First-principles data

Formula, Symmetry, Case, Theory, Remark, Result
"slab model of the orthorhombic Pbcn Hf₀.₅Zr₀.₅O₂ (111) surface (free-standing, 5 cation layers)", -, "indexed on a 4.9 × 5.7 × 5.2 Å cell, Hf and Zr in alternate planes, with 2 H2O taken up on each face per 48 Å² cell", r²SCAN+rVV10, not checked against measurements; sensitive to the arrangement of H; the k-mesh can miss a band edge, electron affinity from the bulk band edge for the surface with the higher vacuum level 2.63 eV; electron affinity from the bulk CBM at the surface with the lower vacuum level 2.46 eV
Y3Ge4, Cmcm, "r2SCAN structure, axes a < b < c", PBEsol + Boltzmann transport with a constant relaxation time, the same calculation in r2SCAN missed its lab check on Hall coefficients for a constant mean free path, "ordinary R_H at 295 K (H ∥ a, low-field limit, negative if electron-like) 6.45 ×10⁻¹⁰ m³/C; ordinary Hall effect (OHE) coefficient in a weak b-axis magnetic field at 295 K (negative for electrons) 10.8 ×10⁻¹⁰ m³/C; ordinary Hall coefficient R_0 in the low-field limit (T = 295 K, H ∥ c, negative for electrons) 10.0 ×10⁻¹⁰ m³/C; directional mean of the ordinary Hall coefficient for ω_cτ ≪ 1 at 295 K (R_H < 0 for electrons) 9.07 ×10⁻¹⁰ m³/C"
gas-phase dissociative ionization e⁻ + W(OMe)2 → W(OMe)⁺ + OCH3 + 2 e⁻, -, -, PBE0-D3(BJ)//ωB97X-D3(BJ), not checked against measurements; a ground state's spin is unsure, thermochemical threshold at 0 K 11.86 eV
amorphous Al2O3 with 7.2 OH per nm², -, "reaction [C6H6N]* + HfCl4 → Cl* + [C6H6N]HfCl3 at a full inhibitor layer of aniline (bound by aniline + OH* → C6H6N* + H2O; 4.5 per nm²), 1.11 nm² cell, gas at 10 Pa", transition-state theory on r²SCAN+rVV10, "not checked against measurements; from a constrained structure, not a true saddle; one patch of a glass that a learned potential made; the constraint may raise the top; the slab has a lower form; the true top may be higher; with estimated vibrations", "E_a(from adsorbed state, 250 °C) in the Arrhenius rate law 2.12 eV; log10 of the attempt frequency for reaction from the adsorbed state in s⁻¹ at 250 °C 12.5; base-10 logarithm of the unimolecular rate constant from the adsorbed state in s⁻¹ at 250 °C -7.9; log10 of the fraction of impinging molecules that react at 250 °C -22.3"
amorphous InGaZnO4 of low density (5.24 g/cm³), -, "O atom (neighbours Ga at 1.87 Å (which has 4 O), In at 2.02 Å (4 O), Zn at 2.17 Å (4 O); 1.84 Å from the defect) at an O vacancy (charge +2; the missing O was bonded to 1 In, 2 Ga and 1 Zn; nearest metals Ga at 1.9 Å, Ga at 2.0 Å, Zn at 2.1 Å, In at 2.5 Å and Zn at 3.7 Å)", DFT (r2SCAN), "such values missed their lab check; a learned potential made the glass; includes a lasting rearrangement of the glass; the sign means little, as η is near 1", ¹⁷O C_Q 5.65 MHz; η (EFG) 0.93
the aqueous cleavage of the Si-O bond of SiF3-OSO2OH (a cluster model of SiO2 in sulfuric acid) by acid hydrolysis with H3O⁺, -, "3 further explicit waters, etchant at 1 mol/L, associative path", ωB97M-V/C-PCM//B3LYP-D4, "this method missed its lab check; probably too high, as the hydronium must stay beside the bond", "ΔG(isolated reactants → Si–O cleavage TS4) at 25 °C 51.0 kJ/mol; relative Gibbs energy of the post-reaction complex (25 °C, separated reactants as zero) 25.2 kJ/mol"
bare W(110), -, "C atom (in C3H9Si; bonded to 3 H and Si) of reacted SiMe3Cl (split into C3H9Si (on W) and Cl (on W)), coverage 0.88 per nm²", RPBE ΔSCF on r²SCAN+rVV10 geometries, not checked against measurements; other products may be lower, "chemical shift of the carbon 1s binding energy relative to C with 3 H and one Si as neighbours in chlorotrimethylsilane vapour, with the surface's pre-adsorption work function added -1.62 eV"
bare (001) surface of C54-TiSi₂, -, "surface Ti atom (bonded to 8 Si, and to C of the adsorbate; level with the adsorbate-free surface's top heavy atom; one of 2 alike) beside intact adsorbed C2H4, coverage 0.64 per nm²", PBEsol ΔSCF on r²SCAN+rVV10 geometries, "its lab check passed, but had no case like this; the thin slab distorts; the surface is metastable, as it has a lower form; its calibration, in a metal, may not carry over", titanium 2p3/2 electron binding energy below the Fermi level after calibration against a single experimental peak 453.72 eV
gas-phase dissociative electron attachment e⁻ + Se(NH2)(OiPr) → Se(NH2)⁻ + OiPr, -, -, r²SCAN-D4//ωB97X-D3(BJ), not checked against measurements, thermochemical threshold at 0 K 0.84 eV
polar orthorhombic (Pca21) ZrO2 with S on 6.25% of the anion sites, -, "stress-free, Zr32O60S4 cell", DFT (LDA), not checked against measurements, Hill-averaged bulk modulus 205 GPa; Hill-averaged shear modulus 82 GPa
wurtzite InN, P63mc, "Mg on In's site, charge -1, no free-carrier scattering, 1e20 defects/cm³, averaged over directions", PBEsol (partly with r²SCAN force constants) + T-matrix and Boltzmann transport, the same calculation in r2SCAN missed its lab check on dopants that give free carriers; the defect's scattering is probably a little low; the host's gap nearly or wholly closes in this functional, relative lowering of the 300 K lattice thermal conductivity 42 %; extra thermal resistivity at T = 300 K 6.5 m K/kW
monoclinic HfO₂, P2₁/c, "baddeleyite structure, axes a < b < c, β = 100°, in uniaxial strain normal to (001), lateral lattice held", DFT (r2SCAN), -, true tensile stress at 1.2% strain 3.49 GPa; true tensile stress at 3% strain 9.08 GPa; true tensile stress at 4.5% strain 13.2 GPa; true tensile stress at 6% strain 16.6 GPa; true tensile stress at 6.8% strain 17.3 GPa; true tensile stress at 7.5% strain 17.0 GPa
"heavily hydrogen-doped ZnO (P63mc, 6.25% of the oxygen replaced, 2.6×10²¹ dopant atoms/cm³)", -, "periodic array of neutral dopants, at the undoped r2SCAN lattice, site symmetry 3m, no spin-orbit coupling", TASK on r²SCAN geometries, "not checked against measurements; another form is close in energy, and other methods may prefer it", energy shift upon doping of the lowest component of the split valence band maximum -0.576 eV; spectral weight of the lowest VBM-derived level 7 %; ΔE on doping of the 2nd-lowest split VBM level -0.044 eV; spectral weight of the second-lowest VBM-derived level 77 %
rhombohedral MoS₂, -, "H substituting for S, on the 3a site with 3 Mo neighbours at a mean 2.40 Å", r²SCAN+rVV10, -, Bader charge on H for defect charge state q = +1 -0.42 e; Bader charge on H for defect charge state q = 0 -0.41 e; Bader charge on H for defect charge state q = -1 -0.40 e
α-cristobalite SiO₂(101) surface with 4.9 single silanol groups per nm², -, "C atom (in a molecule with no bond to the surface; bonded to 2 H, N and C; one of 4 alike) of intact adsorbed SiH2(NEt2)2, coverage 0.61 per nm²", r²SCAN ΔSCF on r²SCAN+rVV10 geometries, "its lab check passed, but had no case like this", binding energy E_b of the carbon 1s level with respect to the vacuum level of the surface without adsorbates (calibrated to one measured line) 291.60 eV
P21/c monoclinic phase of Hf₀.₅Zr₀.₅O₂ with Dy dopants at 18.8% of cation sites and charge-neutralizing O vacancies at 4.69% of sites, -, "stress-free, one quasi-random Hf13Zr13Dy6O61 cell", DFT (r2SCAN), -, "mean strain-clamped static permittivity, electronic plus ionic 18.2; lowest eigenvalue of the clamped static dielectric tensor 16.0; intermediate principal value of the clamped static dielectric tensor 18.7; largest principal static ε_r at constant strain 19.7"
zinc-blende GaSb, F-43m, "Si on Ga's site, charge +1", DFT (r2SCAN), -, distance between Si and its 4 nearest Sb neighbours 2.63 Å; harmonic silicon–antimony stretch constant for the 4 closest antimony atoms 5.4 eV/Å²
two-atom system of uncharged Sb and Ir in free space, -, lowest electronic state found, scalar-relativistic r²SCAN, -, highest occupied molecular orbital (HOMO) energy at r = 0.4 Å -5.73 eV; highest occupied molecular orbital (HOMO) energy at r = 0.45 Å -5.70 eV; highest occupied molecular orbital (HOMO) energy at r = 0.5 Å -5.29 eV; highest occupied molecular orbital (HOMO) energy at r = 0.6 Å -2.27 eV; highest occupied molecular orbital (HOMO) energy at r = 0.7 Å -3.37 eV; highest occupied molecular orbital (HOMO) energy at r = 0.8 Å -4.22 eV
free-standing (0001) film of 9 cation layers cut from layered hexagonal (P63/mmc) AlN, -, "indexed on a 3.3 × 3.3 × 4.1 Å cell, bare", r²SCAN+rVV10, not checked against measurements, "surface energy (mean of both faces) 1.18 J/m^2; total energy minus that of bulk wurtzite (B4, P63mc) 364.7 meV per cation; energy of the crystal that it was cut from relative to the bulk wurtzite (P63mc) phase 211.8 meV per cation; abs(E_vac(top face) − E_vac(bottom face)) 0.00 eV"
Si, Fd-3m, "interstitial Pd at the extrinsic stacking fault on (111), charge 0", HSE06 on r²SCAN geometries (VASP), not checked against measurements, segregation energy at the most favorable site in or next to the fault (negative if bound) -0.047 eV
an isolated pair of neutral Xe and Hf atoms, -, "lowest electronic state found, relative to the separate atoms", scalar-relativistic r²SCAN, not checked against measurements, E_int at R = 0.9 Å 474.0 eV; E_int at R = 1 Å 307.4 eV; E_int at R = 1.1 Å 204.0 eV
oxygen vacancy near the a-HfO₂/a-In₃GaZn₂O₈ interface, -, "0.5 Å into the amorphous In3GaZn2O8 from interface 1, total charge +2, reaction: H in the O vacancy + H on a nearby anion → the vacancy + H2", HSE06 + transition-state theory with a kT/h prefactor, one path at one site in one model; the reactants have a lower arrangement; not checked against measurements, log10 of the zero-point-energy-corrected forward reaction frequency in Hz (s⁻¹) at 125 °C 3.1; log10 of the zero-point-energy-corrected forward reaction frequency in Hz (s⁻¹) at 400 °C 7.3
amorphous TiO₂ with 4.1 OH/nm², -, "reaction O-H* + MoCl5 → O-MoCl4* + HCl at a full inhibitor layer of aniline (bound by aniline + OH* → C6H6N* + H2O; 2.7 per nm²), less one molecule per cell,, 1.46 nm² cell", r²SCAN+rVV10, "not checked against measurements; from a constrained structure, not a true saddle; one patch of a glass that a learned potential made; the products lie above the transition state", "transition-state energy relative to the separated reactants -1.32 eV; shift of the transition-state energy by the inhibitor, inhibited less uninhibited surface, each at its best site -0.34 eV"
trimethyl(pyrrolidino)silane adsorbed on β-Si3N4(0001) with 6.0 F and 6.0 NH per nm², -, "coverage 0.67 per nm², intact", r²SCAN+rVV10, -, deformation energy of the substrate 0.01 eV; deformation energy of the adsorbate 0.01 eV; interaction energy of adsorbate and substrate frozen in their adsorbed geometries -0.60 eV; non-local van der Waals contribution to the adsorption energy -0.45 eV
gaseous SiHFI2, -, name: fluorodiiodosilane, ωB97X-D3(BJ), -, r(Si-H) 1.469 Å; r(Si-F) 1.592 Å; center-to-ligand Si-I separation 2.395 Å; angle F-Si-H 108 °; angle F-Si-I 108 °; angle H-Si-I 110 °
amorphous Ta₂O₅ with 4.7 OH/nm², -, "bis(ethylcyclopentadienyl)ruthenium adsorbed on a full inhibitor layer of bis(dimethylamino)dimethylsilane (bound by SiMe2(NMe2)2 + H* → SiC4H12N* + C2H7N; 3.1 per nm²), less one molecule per cell,, 1.27 nm² cell", optB88-vdW//r²SCAN+rVV10, not checked against measurements; one patch of a glass that a learned potential made; the slab has a lower form, "adsorption energy of the intact molecule, negative when bound -0.98 eV"
isolated sulfur adatom on an unsupported 2H-WS₂ monolayer, -, -, r²SCAN+rVV10, not checked against measurements, neutral formation energy referenced to α-S 1.20 eV; formation energy of the neutral defect under W-rich conditions 2.48 eV; formation energy of the neutral defect under S-rich conditions 1.20 eV
vapor-phase ligand metathesis of In(CH₃)₃ with SiH₂Cl₂ giving In(CH₃)₂Cl and SiH₂ClCH₃, -, -, ωB97X-D3(BJ), -, In-Cl bond length in the first product (bond formed by the reaction) 2.36 Å; In–Cl Mayer bond order in the first product (new bond) 0.92; Hirshfeld partial charge on the In atom of the first product 0.62 e; d(Si–C) of the new bond in the second product 1.86 Å; Mayer bond index for the Si-C bond formed in the second product 1.13; Hirshfeld partial charge q(Si) in the second product 0.35 e
zinc-blende GaAs, F-43m, "Zr substituting for Ga, in the growth that favours it most, with chemical potentials relative to the elements of -1.85 eV for Zr and -0.08 eV for Ga", r²SCAN with HSE06 band edges, not checked against measurements, formation energy at the VBM for charge state +1 1.60 eV; formation energy at the VBM for charge state 0 2.66 eV; formation energy at the VBM for charge state -1 4.25 eV; defect formation energy E^f for a mid-gap Fermi level 2.28 eV
adsorbate-free Cu₂O(111), -, "ordered monolayer of the thiol C12H23F3S (R-SH → RS* + H*, R = 12,12,12-trifluorododecyl, H* on a surface anion), 3.23 molecules per nm², 1 per cell", rev-vdW-DF2, a non-stoichiometric surface may be more stable; includes a rearrangement of the surface, number of gauche dihedrals in the tail chains 0 per cell; avg. no. of bonds to substrate 2 per molecule; average adsorbate–substrate bond length d(S–Cu) 2.17 Å
non-crystalline In–Ga–Zn oxide with [In]:[Ga]:[Zn] = 5:1:6, -, "O atom (neighbours Zn at 1.94 Å (which has 4 O), Zn at 2.10 Å (5 O), In at 2.13 Å (4 O), In at 2.18 Å (5 O); 2.85 Å from the defect) at interstitial H (charge -1; as H on metal; nearest metals In at 1.9 Å, Zn at 1.9 Å, Zn at 3.0 Å, In at 3.1 Å and In at 3.3 Å)", HSE06 on r²SCAN geometries, such values missed their lab check; a learned potential made the glass; usually not the lowest form at this charge, ¹⁷O C_Q 2.57 MHz; η (EFG) 0.21
reactant complex of the gas-phase abstraction Co(tmeda)Cl2 + CH3 → Co(tmeda)Cl + CH3Cl, -, triplet; tmeda: tetramethylethylenediamine, ωB97M-V//ωB97X-D3(BJ), not checked against measurements; spin-contaminated, ΔH(298 K) relative to separated reactants -42.0 kJ/mol